Calculated properties

* BiIn2Br [No. 44], +1.5% biaxial strain in the (001) plane: GGA-PBEsol longest center-to-vertex distance in the Br coordination polyhedron 3.057 angstrom, strain perpendicular to the (001) plane -1.448 %
* Bi2Te3, 2D sheet: GGA-PBEsol ionization potential 5.41 eV
* ordered Si0.5Ge0.5 [No. 53], +3% shear strain between [100] and [010]: PW91 elastic strain energy 2.563 meV per atom, τ_shear 1.238 GPa
* ordered In0.75Ga0.25 [No. 225]: PET-OMat-S (machine-learned potential) formation energy per atom 0.04 eV/atom